formula & space group & system & functional & remark & result \\
\hline
Ta$_3$B$_4$ & Immm, No. 71 & r²SCAN geometry, a < b < c setting & r2SCAN + spin-orbit coupling + Boltzmann transport with a constant mean free path & the same calculation in r2SCAN missed its lab check; a component's sign depends on the scattering that is assumed & low-field ordinary Hall constant at 295 K for a field applied along the a direction (positive if hole-like) -2.13 ×10⁻¹⁰ m³/C; ordinary low-field Hall coefficient R$_H$ for B ∥ b at 295 K (negative for electrons) -0.104 ×10⁻¹⁰ m³/C; low-field ordinary Hall coefficient R$_H$ at 295 K for B ∥ c -1.56 ×10⁻¹⁰ m³/C; orientationally averaged weak-field ordinary Hall coefficient at 295 K -1.26 ×10⁻¹⁰ m³/C \\
Ir$_4$MgBa$_2$Ge$_4$ & Cmcm, No. 63 & r2SCAN-optimized geometry with lattice parameters b < a < c & r2SCAN + spin-orbit coupling + Boltzmann transport with a constant relaxation time & the same calculation in r2SCAN missed its lab check on Hall coefficients for a constant mean free path; a component's sign depends on the scattering that is assumed; so anisotropic that a polycrystal's value can lie far from the mean & low-field ordinary Hall constant at 295 K for a field applied along the a direction (positive if hole-like) -3.24 ×10⁻¹⁰ m³/C; ordinary low-field Hall coefficient R$_H$ for B ∥ b at 295 K (negative for electrons) -12.8 ×10⁻¹⁰ m³/C; low-field ordinary Hall coefficient R$_H$ at 295 K for B ∥ c -4.95 ×10⁻¹⁰ m³/C; orientationally averaged weak-field ordinary Hall coefficient at 295 K -7.00 ×10⁻¹⁰ m³/C \\
Cu$_2$KSe$_2$ & I4/mmm, No. 139 & structure optimized with r2SCAN & LAK + Boltzmann transport with a constant mean free path & the same calculation in r2SCAN missed its lab check; so anisotropic that a polycrystal's value can lie far from the mean & low-field ordinary Hall constant at 295 K for a field applied along the a direction (positive if hole-like) 5.52 ×10⁻¹⁰ m³/C; low-field ordinary Hall coefficient R$_H$ at 295 K for B ∥ c 2.98 ×10⁻¹⁰ m³/C; orientationally averaged weak-field ordinary Hall coefficient at 295 K 4.67 ×10⁻¹⁰ m³/C \\
Au$_2$BaSb$_2$ & P2$_1$/m, No. 11 & r2SCAN-optimized geometry with lattice parameters b < a < c & HSE06 + Boltzmann transport with a constant relaxation time & the same calculation in r2SCAN missed its lab check on Hall coefficients for a constant mean free path; without dispersion, so weakly bound layers or chains may lie too far apart; so anisotropic that a polycrystal's value can lie far from the mean & orientationally averaged weak-field ordinary Hall coefficient at 295 K 5.28 ×10⁻¹⁰ m³/C \\
IrScGe & Pnma, No. 62 & r2SCAN-optimized geometry with lattice parameters b < a < c & r2SCAN + spin-orbit coupling + Boltzmann transport with a constant relaxation time & the same calculation in r2SCAN missed its lab check on Hall coefficients for a constant mean free path; the mean Hall coefficient's sign depends on the scattering that is assumed & low-field ordinary Hall constant at 295 K for a field applied along the a direction (positive if hole-like) 25.1 ×10⁻¹⁰ m³/C; ordinary low-field Hall coefficient R$_H$ for B ∥ b at 295 K (negative for electrons) 6.50 ×10⁻¹⁰ m³/C; low-field ordinary Hall coefficient R$_H$ at 295 K for B ∥ c -7.53 ×10⁻¹⁰ m³/C; orientationally averaged weak-field ordinary Hall coefficient at 295 K 8.01 ×10⁻¹⁰ m³/C \\
A15 V3Sb & Pm-3n & r2SCAN structure & r2SCAN + spin-orbit coupling + Boltzmann transport with a constant relaxation time & the same calculation in r2SCAN missed its lab check on Hall coefficients for a constant mean free path & ordinary low-field Hall coefficient R$_H$ at 295 K (negative for electrons) 5.30 ×10⁻¹⁰ m³/C \\
B20 rhodium germanide & - & structure optimized with r2SCAN & PBEsol + Boltzmann transport with a constant mean free path & the same calculation in r2SCAN missed its lab check; the mean Hall coefficient's sign depends on the scattering that is assumed & ordinary low-field Hall coefficient R$_H$ at 295 K (negative for electrons) 18.4 ×10⁻¹⁰ m³/C \\
PtBaSi$_3$ & I4mm, No. 107 & structure optimized with r2SCAN & HSE06 + Boltzmann transport with a constant relaxation time & the same calculation in r2SCAN missed its lab check on Hall coefficients for a constant mean free path & low-field ordinary Hall constant at 295 K for a field applied along the a direction (positive if hole-like) 2.31 ×10⁻¹⁰ m³/C; low-field ordinary Hall coefficient R$_H$ at 295 K for B ∥ c 4.82 ×10⁻¹⁰ m³/C; orientationally averaged weak-field ordinary Hall coefficient at 295 K 3.15 ×10⁻¹⁰ m³/C \\
HgMg$_3$ & R32, No. 155 & structure optimized with r2SCAN & HSE06 + Boltzmann transport with a constant mean free path & the same calculation in r2SCAN missed its lab check; the mean Hall coefficient's sign depends on the scattering that is assumed & low-field ordinary Hall constant at 295 K for a field applied along the a direction (positive if hole-like) -0.901 ×10⁻¹⁰ m³/C; low-field ordinary Hall coefficient R$_H$ at 295 K for B ∥ c -1.43 ×10⁻¹⁰ m³/C; orientationally averaged weak-field ordinary Hall coefficient at 295 K -1.08 ×10⁻¹⁰ m³/C \\
α-zirconium monosilicide & Pnma, No. 62 & structure optimized with r2SCAN, axes chosen so that a > c > b & r2SCAN + Boltzmann transport with a constant mean free path & this method missed its lab check; a component's sign depends on the scattering that is assumed; the bands' parts of the mean Hall coefficient nearly cancel, so unequal scattering could change even its sign & low-field ordinary Hall constant at 295 K for a field applied along the a direction (positive if hole-like) -6.08 ×10⁻¹⁰ m³/C; ordinary low-field Hall coefficient R$_H$ for B ∥ b at 295 K (negative for electrons) -21.6 ×10⁻¹⁰ m³/C; low-field ordinary Hall coefficient R$_H$ at 295 K for B ∥ c 0.614 ×10⁻¹⁰ m³/C; orientationally averaged weak-field ordinary Hall coefficient at 295 K -9.03 ×10⁻¹⁰ m³/C \\
L12 ScPd3 & Pm-3m & r2SCAN structure & LAK + Boltzmann transport with a constant relaxation time & the same calculation in r2SCAN missed its lab check on Hall coefficients for a constant mean free path & ordinary low-field Hall coefficient R$_H$ at 295 K (negative for electrons) 1.21 ×10⁻¹⁰ m³/C \\
Bi$_4$Cd$_3$Ba$_2$ & Cmce, No. 64 & r2SCAN-optimized geometry with lattice parameters a < c < b & PBEsol + Boltzmann transport with a constant relaxation time & the same calculation in r2SCAN missed its lab check on Hall coefficients for a constant mean free path; without dispersion, so weakly bound layers or chains may lie too far apart; the mean Hall coefficient's sign depends on the scattering that is assumed; may not be converged; so anisotropic that a polycrystal's value can lie far from the mean & low-field ordinary Hall constant at 295 K for a field applied along the a direction (positive if hole-like) 5.15 ×10⁻¹⁰ m³/C; ordinary low-field Hall coefficient R$_H$ for B ∥ b at 295 K (negative for electrons) 0.236 ×10⁻¹⁰ m³/C; low-field ordinary Hall coefficient R$_H$ at 295 K for B ∥ c -3.88 ×10⁻¹⁰ m³/C; orientationally averaged weak-field ordinary Hall coefficient at 295 K 0.503 ×10⁻¹⁰ m³/C \\